{"formula": "amorphous InGaZnO4", "case": "In atom (bonded to 5 O; 3.20 Å from the defect) at interstitial H (charge -1; as H on metal; nearest metals Zn at 1.6 Å, Zn at 1.7 Å, In at 3.2 Å, In at 3.2 Å and Ga at 3.3 Å)", "xc": "LAK on r2SCAN geometries", "remark": "such values missed their lab check, which had only other elements; a learned potential made the glass; usually not the lowest form at this charge", "¹¹⁵In C_Q [MHz]": -141}
{"formula": "amorphous In-Ga-Zn-O (In:Ga:Zn = 3:1:1)", "case": "In atom (bonded to 6 O; 3.77 Å from the defect) at an O vacancy (charge +2; the missing O was bonded to 2 In and 2 Zn; nearest metals In at 2.2 Å, In at 2.3 Å, Zn at 2.4 Å, Zn at 2.8 Å and Zn at 3.0 Å)", "xc": "HSE06 on r2SCAN geometries", "remark": "such values missed their lab check, which had only other elements; a learned potential made the glass", "¹¹⁵In C_Q [MHz]": -258}
{"formula": "amorphous In-Ga-Zn-O (In:Ga:Zn = 2:1:1)", "case": "In atom (bonded to 6 O; 3.32 Å from the defect) at interstitial H (charge -1; as a hydroxyl; nearest metals Ga at 2.5 Å, Ga at 2.6 Å, In at 2.8 Å, Ga at 3.1 Å and Ga at 3.1 Å)", "xc": "r²SCAN", "remark": "such values missed their lab check, which had only other elements; a learned potential made the glass; it may ionize in a larger cell; metals trap two of the electrons, and in HSE06 such forms are almost never as stable as charge +1; includes a lasting rearrangement of the glass; the sign means little, as η is near 1", "¹¹⁵In C_Q [MHz]": 66, "asymmetry η_Q of the quadrupole coupling tensor": 0.90}
{"formula": "amorphous In-Ga-Zn-O (In:Ga:Zn = 4:2:3)", "case": "In atom (bonded to 6 O; 3.87 Å from the defect) at an O vacancy holding one H (charge +1; as H on metal; the missing O was bonded to 1 In, 1 Ga and 2 Zn; nearest metals Zn at 1.8 Å, Zn at 2.1 Å, In at 2.5 Å, Ga at 2.9 Å and Zn at 3.4 Å)", "xc": "r²SCAN", "remark": "such values missed their lab check, which had only other elements; a learned potential made the glass", "¹¹⁵In C_Q [MHz]": -155, "asymmetry η_Q of the quadrupole coupling tensor": 0.81}
{"formula": "amorphous In-Ga-Zn-O (In:Ga:Zn = 3:1:2)", "case": "In atom (bonded to 6 O; 3.99 Å from the defect) at an O vacancy (charge +2; the missing O was bonded to 1 In, 2 Ga and 1 Zn; nearest metals Zn at 2.0 Å, In at 2.1 Å, Ga at 2.2 Å, Ga at 2.3 Å and In at 3.7 Å)", "xc": "r²SCAN", "remark": "such values missed their lab check, which had only other elements; a learned potential made the glass; includes a lasting rearrangement of the glass", "¹¹⁵In C_Q [MHz]": -151, "asymmetry η_Q of the quadrupole coupling tensor": 0.43}